Simulation summary

Q: What does rev-vdW-DF2//r2SCAN+rVV10 give for the reaction HfCl4 → HfCl3* + Cl* at a full inhibitor layer of pivalic acid (bound by tBuCOOH → C5H9O2* + ½ H2; 3.8 per nm²), less one molecule per cell, on Ru(0001) (clean surface) (simulation cell cross-section 1.57 nm²) (remark: not checked against measurements; the inhibitors move aside, over an unknown barrier; the top may be a constrained point on the way into the layer)?
A: The apparent barrier (transition state vs. separated reactants) is 0.27 eV and the transition-state destabilization by the inhibitor (positive if raised), inhibited minus uninhibited surface at their respective best sites is 2.60 eV.

Q: What does optB88-vdW//r2SCAN+rVV10 give for the reaction N-[C3H7Cl2Si]* + MoCl5 → N-MoCl4* + [C3H7Cl2Si]Cl at a full inhibitor layer of trichloro(propyl)silane (bound by Si(nPr)Cl3 + H* → SiC3H7Cl2* + HCl; 2.6 per nm²) on amorphous Si3N4, surface groups: 4.3 NH2/nm² + 4.3 NH/nm² (simulation cell cross-section 1.16 nm²) (remark: not checked against measurements; from a constrained structure, not a true saddle; its edge-sharing tetrahedra may be unusually reactive; one patch of a glass that a learned potential made; the slab has a lower form)?
A: The apparent barrier (transition state vs. separated reactants) is 2.97 eV and the E_a from the adsorbed state is 3.93 eV.

Task: estimate the rev-vdW-DF2//r2SCAN+rVV10 result for the reaction O-H* + MoO2Cl2 → O-MoO2Cl* + HCl at a full inhibitor layer of phenol (bound by phenol + OH* → C6H5O* + H2O; 3.6 per nm²) on amorphous Al2O3 film surface with an areal OH density of 7.2/nm² (simulation cell cross-section 1.11 nm²) (remark: not checked against measurements; an unconfirmed saddle; one patch of a glass that a learned potential made; the slab has a lower form).
Answer: apparent barrier (transition state vs. separated reactants) 0.50 eV and E_a from the adsorbed state 0.94 eV

Task: estimate the HSE06-D3(BJ)//r2SCAN+rVV10 result for the reaction O-[C4H12NSi]* + MoO2Cl2 → O-MoOCl2(O[C4H12NSi])* at a full inhibitor layer of bis(dimethylamino)dimethylsilane (bound by SiMe2(NMe2)2 + H* → SiC4H12N* + C2H7N; 2.0 per nm²), less one molecule per cell, on amorphous TiO2 film surface with an areal OH density of 4.1/nm² (simulation cell cross-section 1.46 nm²) (remark: not checked against measurements; one patch of a glass that a learned potential made).
Answer: apparent barrier (transition state vs. separated reactants) -0.30 eV, E_a from the adsorbed state 0.90 eV and final-state energy with products adsorbed, relative to reactants at infinite separation -1.29 eV

Task: estimate the rev-vdW-DF2//r2SCAN+rVV10 result for the reaction HfCp2Cl2 → C10H9Cl2Hf* + H* (by C-H scission; HfCp2Cl2 = dichlorobis(cyclopentadienyl)hafnium) at a full inhibitor layer of (dimethylamino)trimethylsilane (bound by SiMe3(NMe2) → SiC5H14N* + ½ H2; 2.0 per nm²) on W(110) (clean surface) (simulation cell cross-section 1.48 nm²) (remark: not checked against measurements; the inhibitors move aside, over an unknown barrier; the top may be a constrained point on the way into the layer).
Answer: apparent barrier (transition state vs. separated reactants) 0.15 eV and transition-state destabilization by the inhibitor (positive if raised), inhibited minus uninhibited surface at their respective best sites 2.02 eV

Q: What does r2SCAN+rVV10 give for the reaction Ru(EtCp)2 → C14H17Ru* + H* (by C-H scission; Ru(EtCp)2 = bis(ethylcyclopentadienyl)ruthenium) at a full inhibitor layer of butylamine (bound by BuNH2 → C4H10N* + ½ H2; 6.1 per nm²), less one molecule per cell, on Cu(111) (clean surface) (simulation cell cross-section 1.48 nm²) (remark: not checked against measurements; an unconfirmed saddle)?
A: The apparent barrier (transition state vs. separated reactants) is 1.50 eV, the E_a from the adsorbed state is 2.23 eV and the transition-state destabilization by the inhibitor (positive if raised), inhibited minus uninhibited surface at their respective best sites is 1.54 eV.

Task: estimate the r2SCAN+rVV10 result for the reaction O-H* + Ru(tmm)(CO)3 → O-Ru(CO)3(tmm·H)* (Ru(tmm)(CO)3 = tricarbonyl(trimethylenemethane)ruthenium) at a full inhibitor layer of bis(dimethylamino)dimethylsilane (bound by SiMe2(NMe2)2 + H* → SiC4H12N* + C2H7N; 1.4 per nm²) on native copper oxide modeled as Cu2O(100) with 5.6 bridging OH nm⁻² (simulation cell cross-section 1.43 nm²) (remark: not checked against measurements).
Answer: apparent barrier (transition state vs. separated reactants) 0.65 eV, E_a from the adsorbed state 1.36 eV, transition-state destabilization by the inhibitor (positive if raised), inhibited minus uninhibited surface at their respective best sites 0.46 eV and final-state energy with products adsorbed, relative to reactants at infinite separation 0.10 eV

Task: estimate the r2SCAN+rVV10 result for the reaction O-H* + Mo(PhEt)2 → O-Mo(PhEt)(PhEt·H)* (Mo(PhEt)2 = bis(ethylbenzene)molybdenum) at a full inhibitor layer of (dimethylamino)trimethylsilane (bound by SiMe3(NMe2) + H* → SiC3H9* + C2H7N; 2.8 per nm²), less one molecule per cell, on amorphous SiO2 film surface with an areal OH density of 4.1/nm² (simulation cell cross-section 1.45 nm²) (remark: not checked against measurements; a spectator ligand has slipped on or left its metal; from a constrained structure, not a true saddle; one patch of a glass that a learned potential made; the slab has a lower form).
Answer: apparent barrier (transition state vs. separated reactants) 1.62 eV, E_a from the adsorbed state 2.49 eV and transition-state destabilization by the inhibitor (positive if raised), inhibited minus uninhibited surface at their respective best sites 1.72 eV

Q: What does rev-vdW-DF2 on r2SCAN+rVV10 geometries give for the reaction Si-O + H2 → Si-H + H-O of one molecule with one Si-O bond in methylated silica glass (SiCOH) with three Si atoms per methyl group (simulation cell Si30C10O55H30) (attack on the Si of an SiO4 unit at one 1.62 Å bond chosen for a low saddle point, leaving O shared by 2 Si with a bridging angle of 122°) (remark: barely checked against measurements; the glass is a bond-switching model; probably about 0.2 eV too low, to judge by coupled cluster on molecules)?
A: The reaction barrier measured from the free molecule and the empty glass is 2.08 eV and the activation energy relative to the molecule's lowest-energy state next to the bond is 2.19 eV.

Q: What does rev-vdW-DF2//r2SCAN+rVV10 give for the reaction Zr(NMe2)4 → Zr(NMe2)3* + NMe2* (Zr(NMe2)4 = tetrakis(dimethylamido)zirconium) on bare Mo(110) (1.12 nm² cell) (remark: r2SCAN+rVV10 missed its lab check on barriers; a higher saddle may lie on the way)?
A: The apparent barrier (transition state vs. separated reactants) is -2.95 eV.

Task: estimate the r2SCAN+rVV10 result for the reaction O-H* + MoO2Cl2 → O-MoO2Cl* + HCl at a full inhibitor layer of aniline (bound by aniline + OH* → C6H6N* + H2O; 2.7 per nm²), less one molecule per cell, on amorphous MoO3, OH coverage 4.1 nm⁻² (native MoOx model) (simulation cell cross-section 1.46 nm²) (remark: not checked against measurements; from a constrained structure, not a true saddle; one patch of a glass that a learned potential made).
Answer: apparent barrier (transition state vs. separated reactants) -0.16 eV and transition-state destabilization by the inhibitor (positive if raised), inhibited minus uninhibited surface at their respective best sites -0.19 eV

Task: estimate the r2SCAN+rVV10 result for the reaction Al-O + H2O → Al-OH + H-O of one molecule with one Al-O bond in a-Al3O3N (a single 1.79 Å bond taken as typical, Al under attack has 2 Al–O and 2 Al–N bonds, leaving O bridges 3 Al with angles of 89° and 131° to the attacked bond) (remark: barely checked against measurements; a learned potential made the glass; probably about 0.2 eV too low, to judge by coupled cluster on molecules; the search is unsure in glasses with a metal; the attacked bond doesn't fully break).
Answer: reaction barrier measured from the free molecule and the empty glass 1.72 eV

Q: What does rev-vdW-DF2//r2SCAN+rVV10 give for the reaction O-H* + Ru(tmm)(CO)3 → O-Ru(CO)3(tmm·H)* (Ru(tmm)(CO)3 = tricarbonyl(trimethylenemethane)ruthenium) at a full inhibitor layer of trimethoxy(propyl)silane (bound by Si(nPr)(OMe)3 + H* → SiC5H13O2* + CH4O; 2.5 per nm²), less one molecule per cell, on amorphous HfO2 film surface with an areal OH density of 6.7/nm² (simulation cell cross-section 1.19 nm²) (remark: not checked against measurements; one patch of a glass that a learned potential made)?
A: The apparent barrier (transition state vs. separated reactants) is 0.94 eV, the E_a from the adsorbed state is 1.55 eV and the transition-state destabilization by the inhibitor (positive if raised), inhibited minus uninhibited surface at their respective best sites is 0.41 eV.

Q: What does r2SCAN on r2SCAN+rVV10 geometries give for the reaction Si-H + H2O → Si-OH + H2 of one molecule with one Si-H bond in Si46N32C26H28 model of a-SiCN:H at 21 at% H (for one reaction site picked to give a low-energy transition state, where H bonded to 1 Si is displaced from Si bonded to 1 H, 1 N and 2 C, breaking a 1.49 Å bond) (remark: barely checked against measurements; the glass is a bond-switching model; other bonds change too; this glass's gap and easiest reactions may be those of defects; probably about 0.2 eV too low, to judge by coupled cluster on molecules)?
A: The reaction barrier measured from the free molecule and the empty glass is 1.12 eV and the activation energy relative to the molecule's lowest-energy state next to the bond is 1.76 eV.

Task: estimate the rev-vdW-DF2 on r2SCAN+rVV10 geometries result for the reaction Si-N + NH3 → Si-NH2 + H-N of one molecule with one Si-N bond in amorphous SiOCN with 11% H (modelled as Si40O40N18C10H14) (at one 1.77 Å bond picked as typical, with the attacked Si bonded to 1 O and 3 N, and the leaving N to 3 Si at angles of 119° and 122° to the bond) (remark: barely checked against measurements; the glass is a bond-switching model; probably about 0.2 eV too low, to judge by coupled cluster on molecules; the highest of 2 saddles).
Answer: reaction barrier measured from the free molecule and the empty glass 2.52 eV and activation energy relative to the molecule's lowest-energy state next to the bond 2.97 eV

Q: What does HSE06-D3(BJ)//r2SCAN+rVV10 give for the reaction [C4H9S]* + HfCl4 → Cl* + [C4H9S]HfCl3 at a full inhibitor layer of butanethiol (bound by BuSH + OH* → C4H9S* + H2O; 5.2 per nm²) on amorphous InGaZnO4 film surface with an areal OH density of 6.9/nm² (simulation cell cross-section 1.16 nm²) (remark: not checked against measurements; from a constrained structure, not a true saddle; one patch of a glass that a learned potential made; the slab has a lower form)?
A: The apparent barrier (transition state vs. separated reactants) is -0.29 eV and the E_a from the adsorbed state is 0.30 eV.

Q: What does optB88-vdW//r2SCAN+rVV10 give for the reaction [C4H9S]* + HfCl4 → Cl* + [C4H9S]HfCl3 at a full inhibitor layer of butanethiol (bound by BuSH → C4H9S* + ½ H2; 6.1 per nm²) on Co(0001) (clean surface) (simulation cell cross-section 1.47 nm²) (remark: not checked against measurements; a higher saddle may lie on the way; an inhibitor lifts off the surface, over an unknown barrier; an unconfirmed saddle)?
A: The apparent barrier (transition state vs. separated reactants) is 1.55 eV and the E_a from the adsorbed state is 1.96 eV.

Q: What does r2SCAN on r2SCAN+rVV10 geometries give for the reaction Si-Si + HF → Si-F + H-Si of one molecule with one Si-Si bond in hydrogenated amorphous silicon, with 10% H (modelled as H12Si108) (at one 2.43 Å bond picked for a low product, with the attacked Si bonded to 4 Si, and the leaving Si to 4 Si at angles of 62°, 91° and 119° to the bond) (remark: barely checked against measurements; a learned potential made the glass; other bonds change too; some cells of the glass have a lower form; probably about 0.2 eV too low, to judge by coupled cluster on molecules; the highest of 2 saddles)?
A: The reaction barrier measured from the free molecule and the empty glass is 0.37 eV.

Task: estimate the optB88-vdW//r2SCAN+rVV10 result for the reaction HfCl4 → HfCl3* + Cl* at a full inhibitor layer of 3-hexyne (bound by hexyne → C6H9* + H*; 2.6 per nm²), less one molecule per cell, on bare C54 TiSi2(001) surface (simulation cell cross-section 1.57 nm²) (remark: not checked against measurements; from a constrained structure, not a true saddle; the slab has a lower form).
Answer: apparent barrier (transition state vs. separated reactants) -2.27 eV, E_a from the adsorbed state 0.86 eV and transition-state destabilization by the inhibitor (positive if raised), inhibited minus uninhibited surface at their respective best sites 0.94 eV

Q: What does r2SCAN on r2SCAN+rVV10 geometries give for the reaction Si-O + H2O → Si-OH + H-O of one molecule with one Si-O bond in a-HfSiO4 (representative scissile bond of 1.62 Å, attacked Si center 4-fold coordinated by O, departing O 2-fold by Si with a bond angle of 133°) (remark: barely checked against measurements; a learned potential made the glass; probably about 0.2 eV too low, to judge by coupled cluster on molecules; the search is unsure in glasses with a metal)?
A: The reaction barrier measured from the free molecule and the empty glass is 1.58 eV and the activation energy relative to the molecule's lowest-energy state next to the bond is 1.81 eV.

Q: What does rev-vdW-DF2//r2SCAN+rVV10 give for the reaction O-[C5H13O2Si]* + Hf(NMe2)4 → O-Hf(NMe2)3* + [C5H13O2Si]NMe2 (Hf(NMe2)4 = tetrakis(dimethylamido)hafnium) at a full inhibitor layer of trimethoxy(propyl)silane (bound by Si(nPr)(OMe)3 + H* → SiC5H13O2* + CH4O; 1.6 per nm²), less one molecule per cell, on amorphous Ta2O5 film surface with an areal OH density of 4.7/nm² (simulation cell cross-section 1.27 nm²) (remark: not checked against measurements; from a constrained structure, not a true saddle; one patch of a glass that a learned potential made; other bonds change too; the slab has a lower form)?
A: The apparent barrier (transition state vs. separated reactants) is 0.72 eV.

Q: What does r2SCAN+rVV10 give for the reaction Si-O + H2O → Si-OH + H-O of one molecule with one Si-O bond in amorphous MgSiO3 (lowest found in a search over such bonds) (remark: barely checked against measurements; a learned potential made the glass; probably about 0.2 eV too low, to judge by coupled cluster on molecules; the search is unsure in glasses with a metal; the attacked bond doesn't fully break)?
A: The reaction barrier measured from the free molecule and the empty glass is -0.11 eV.

Task: estimate the optB88-vdW//r2SCAN+rVV10 result for the reaction Ru(EtCp)2 → C14H17Ru* + H* (by C-H scission; Ru(EtCp)2 = bis(ethylcyclopentadienyl)ruthenium) at a full inhibitor layer of aniline (bound by aniline + OH* → C6H6N* + H2O; 3.6 per nm²) on (0001) surface of wurtzite CoO bearing 5.7 bridging OH groups per square nanometre, representing cobalt native oxide (simulation cell cross-section 1.40 nm²) (remark: not checked against measurements; an unconfirmed saddle; this method nearly closes the oxide's gap).
Answer: apparent barrier (transition state vs. separated reactants) 0.77 eV, E_a from the adsorbed state 1.73 eV and transition-state destabilization by the inhibitor (positive if raised), inhibited minus uninhibited surface at their respective best sites 0.80 eV

Task: estimate the PBE0-D3(BJ) on r2SCAN+rVV10 geometries result for the reaction Si-N + H2O → Si-OH + H-N of one molecule with one Si-N bond in a-Si4O5N2 (average of 3 typical bonds) (remark: barely checked against measurements; a learned potential made the glass; probably about 0.2 eV too low, to judge by coupled cluster on molecules; at some sites the attacked bond doesn't fully break; at some sites a higher saddle may lie on the way).
Answer: reaction barrier measured from the free molecule and the empty glass 1.43 eV

Q: What does r2SCAN+rVV10 give for the reaction P=O + NH3 → P(NH2)-OH of one molecule with one P=O bond in phosphosilicate glass with one P to eight Si (modelled as Si32P4O74) (lowest found in a search over such bonds) (remark: barely checked against measurements; the glass is a bond-switching model; probably about 0.2 eV too low, to judge by coupled cluster on molecules)?
A: The reaction barrier measured from the free molecule and the empty glass is 1.10 eV.

Q: What does r2SCAN+rVV10 give for the reaction [C4H10O3P]H* + Ru(EtCp)2 → [C4H10O3P]Ru(EtCp)* + EtCpH (Ru(EtCp)2 = bis(ethylcyclopentadienyl)ruthenium) at a full inhibitor layer of butylphosphonic acid (bound by BuPO3H2 + OH* → PC4H10O3* + H2O; 4.5 per nm²), less one molecule per cell, on hydroxylated (-111) surface of monoclinic ZrO2, with 4.5 bridging OH groups per nm² (simulation cell cross-section 1.33 nm²) (remark: not checked against measurements; from a constrained structure, not a true saddle; the reference layer relaxed to a lower form)?
A: The apparent barrier (transition state vs. separated reactants) is 2.06 eV and the E_a from the adsorbed state is 3.02 eV.